reaction Rh(CH3C(O)CHC(CH2)O)(cod)* → Rh(cod)* + CH3C(O)CHC(CH2)O* on Rh(211), cod: 1,5-cyclooctadiene | RPBE//rev-vdW-DF2 | activation barrier from the adsorbed reactant 0.75 eV
the reaction MoO(C6H6)* → Mo(C6H6)* + O* on Mo(111) | RPBE//rev-vdW-DF2 | activation barrier from the adsorbed reactant 0.62 eV
splitting of (CH3)2NNH2* into co-products N(CH3)2* and NH2* on the (0001) face of ruthenium | rev-vdW-DF2 (remark: this method missed its lab check) | activation barrier from the adsorbed reactant 0.34 eV | energy of the transition state relative to the gas-phase reactant -1.47 eV
SiF4* dissociation to SiF3* + F* at the (211) surface of iridium | optB88-vdW//rev-vdW-DF2 (remark: the same calculation in rev-vdW-DF2 missed its lab check) | activation barrier from the adsorbed reactant 0.75 eV | energy of the transition state relative to the gas-phase reactant 0.42 eV